Simulation summary

Task: estimate the MS1 result for Bi [Pnma] (remark: doubtful).
Answer: density of electronic states g(E) within roughly 0.4 eV on either side of the Fermi level 0.473 states/eV per atom

Task: estimate the r²SCAN result for C1 Fe1 N2 [P6̄m2].
Answer: density of electronic states g(E) within roughly 0.4 eV on either side of the Fermi level 0.340 states/eV per atom and largest on-site spin moment 3.496 μB

Task: estimate the r²SCAN result for In1 N2 Sn3 [P6₃/mmc] (external pressure of 16 GPa).
Answer: density of electronic states g(E) within roughly 0.4 eV on either side of the Fermi level 0.240 states/eV per atom

Task: estimate the AM05 result for Co2 Mn1 Ni9 [P4/mmm] (external pressure of 4 GPa) (remark: doubtful).
Answer: density of electronic states g(E) within roughly 0.4 eV on either side of the Fermi level 1.274 states/eV per atom